Computed values

Calculations on a neutral vacancy on the In sublattice in indium aluminum antimonide (In₂Al₅Sb₇) [I4̄m2] (vs. pure elements, 28 atoms/cell) with r²SCAN yield a formation energy of 3.0 eV. With GGA-PBEsol, we obtain for a neutral vacancy on the Cu sublattice in yttrium copper selenide (Y₂CuSe) [R3̄m] (vs. pure elements, 28 atoms/cell) a formation energy of 0.4 eV. With PET-OMat-S (machine-learned potential), we obtain for LaYSc₂Zn₂In₂ [P4̄m2] (remark: doubtful: the cell and its end members may not have kept one structure) an energy of mixing from YScZnIn and LaScZnIn in the P42/mmc structure of -4.233 meV/atom. Calculations on a (100)-oriented surface of hafnium oxide (HfO₂) [C2/m] (7.7 Å slab) with DFT-LDA yield an ionization energy of 7.2 eV. Calculations on AgZnCdTlS₄ [I4̄] with PBE0 yield a calculated band gap of 2.0 eV. With r²SCAN, we obtain for a (101̄0)-oriented surface of scandium nickel antimonide (ScNi₂Sb) [P6₃/mmc] (10.9 Å slab) a mean distance to the nearest neighbour of 2.497 Å, a distance between the film's outermost nuclei of 9.215 Å and a shortest distance between two atoms of 2.347 Å. Calculations on a (100)-oriented surface of Sr-Nb-Ir compound SrNbIr [P4/nmm] (11.3 Å slab) with DFT-LDA (remark: doubtful: it includes the strain energy of another functional's geometry) yield a surface energy of 1.5 J/m². Calculations on VMo2CrN4 [P-6m2] with GGA-PBEsol yield a bulk modulus of 376 GPa. With r²SCAN, we obtain for Hf₂Nb₃C₂N₃ [C2/m] a density of states within about 0.2 eV of the Fermi level of 0.342 states/eV per atom. Calculations on a (001)-oriented surface of Ti-Ga compound Ti₂Ga [Cmcm] (6.8 Å slab) with r²SCAN yield a work function of 4.3 eV. With HSE, we obtain for a (110)-oriented surface of rhodium zinc boride (Rh₂ZnB) [Cmcm] (13.9 Å slab) a work function of 4.1 eV. Calculations on a neutral Li interstitial in NaTlCdTe2 [C2/m] (30-atom cell, from the pure elements) with GGA-PBEsol (remark: doubtful) yield a formation energy of -0.3 eV. Calculations on a (101̄1)-oriented surface of aluminum boride (AlB₂) [P6/mmm] (10.2 Å slab) with DFT-LDA yield a density of states within about 0.2 eV of the Fermi level of 0.100 states/eV per atom. With HSEsol, we obtain for a (110)-oriented surface of Ir-Co-Zn compound Ir₂CoZn [P4mm] (3.8 Å slab) (remark: doubtful) a work function of 4.8 eV. Calculations on a neutral vacancy on the vanadium sublattice (site 1 of 3) in V-W compound V₅W₁₁ [P4/mmm] (V-rich case, periodic cell with 32 atoms) with SOGGA (remark: doubtful: it includes the strain energy of another functional's geometry) yield a formation energy of 4.7 eV. Calculations on the (110) surface of Mn2CoSb [F-43m] (4.2 Å film) with HSE03 yield a work function of 3.9 eV. With BEEF-vdW, we obtain for a neutral vacancy on the O sublattice (site 2 of 7) in magnesium cadmium zinc oxide (MgCdZn₅O₇) [R3m] (vs. pure elements, 42 atoms/cell) (remark: doubtful: it includes the strain energy of another functional's geometry) a formation energy of 3.6 eV. Calculations on neutral antisite Pt on the Si sublattice (3-fold site) in yttrium platinum silicide (YPtSi₂) [P2₁/m] (supercell size: 32 atoms) with SCAN+rVV10 yield a density of states within about 0.4 eV of the Fermi level of 0.321 states/eV per atom. Calculations on a (111)-oriented surface of magnesium indium nitride (Mg₆In₂N) [Fm3̄m] (15.3 Å slab) with r²SCAN yield a work function of 4.0 eV. With r²SCAN, we obtain for barium strontium lutetium oxide (BaSr₂Lu₄O₉) [R3] a hole mass (harmonic mean over directions) of 1.200 m_e and an energy of mixing from Ba3Lu4O9 and Sr3Lu4O9 in the R3 structure of -12.19 meV/atom. Calculations on Bi substituting for Te (next to 2 Hf and 1 Zr) in Hf3ZrS5Te3 [Pm] (1 in 6) with vdW-DF2 (remark: doubtful: it includes the strain energy of another functional's geometry) yield a substitution energy of 1.5 eV. With DFT-LDA, we obtain for a Br-for-Se substitution (3-fold site) in a sheet of As₂Se₃ (site fraction 1/27) (remark: doubtful) a work function of 4.5 eV. Calculations on a (001)-oriented surface of strontium iridium silicide (SrIrSi) [P2₁3] (6.4 Å slab) with r²SCAN+D3(BJ) yield a density of states within about 0.2 eV of the Fermi level of 0.407 states/eV per atom. With DD-r²SCANH, we obtain for a Co-for-Zn substitution in cubic ZnS (doped with 6.25% cobalt) a net spin moment of the cell of 3 μB and a largest spin moment on one atom of 2.614 μB.